Calculated properties

crystal; space group; functional; remark; result
Sc3TiSn2N2; P3m1; r²SCAN; -; "basal-plane ρe-ph at 300 K 14.98 μΩ·cm; phonon-limited resistivity along the c axis at 300 K 90.58 μΩ·cm; electron-phonon interaction constant lambda 0.277; electronic MFP λe (T = 300 K) 8.758 nm"
Pd2Ge; P4/nmm; r²SCAN; -; "basal-plane ρe-ph at 300 K 25.61 μΩ·cm; phonon-limited resistivity along the c axis at 300 K 39.32 μΩ·cm; electron-phonon interaction constant lambda 0.304; electronic MFP λe (T = 300 K) 13.09 nm"
Sc3RuAl3Sn2; P-62m; r²SCAN; doubtful; "basal-plane ρe-ph at 300 K 76.20 μΩ·cm; phonon-limited resistivity along the c axis at 300 K 70.59 μΩ·cm; electron-phonon interaction constant lambda 0.215; electronic MFP λe (T = 300 K) 7.478 nm"
HfMoN2; P-6; r²SCAN; -; "basal-plane ρe-ph at 300 K 44.80 μΩ·cm; phonon-limited resistivity along the c axis at 300 K 42.96 μΩ·cm; electron-phonon interaction constant lambda 0.224; electronic MFP λe (T = 300 K) 9.181 nm"
NbAuIn2; P4/mmm; r²SCAN; -; "basal-plane ρe-ph at 300 K 13.00 μΩ·cm; phonon-limited resistivity along the c axis at 300 K 12.82 μΩ·cm; electron-phonon interaction constant lambda 0.178; electronic MFP λe (T = 300 K) 18.90 nm"
TaAl2Cu; P4/mmm; r²SCAN; -; "basal-plane ρe-ph at 300 K 7.966 μΩ·cm; phonon-limited resistivity along the c axis at 300 K 6.704 μΩ·cm; electron-phonon interaction constant lambda 0.161; electronic MFP λe (T = 300 K) 22.46 nm"
Zr4GaC2S; P-6m2; r²SCAN; doubtful; basal-plane ρe-ph at 300 K 20.88 μΩ·cm
ZrNbGaC; P63mc; r²SCAN; -; "basal-plane ρe-ph at 300 K 25.84 μΩ·cm; phonon-limited resistivity along the c axis at 300 K 24.06 μΩ·cm; electron-phonon interaction constant lambda 0.281; electronic MFP λe (T = 300 K) 8.926 nm"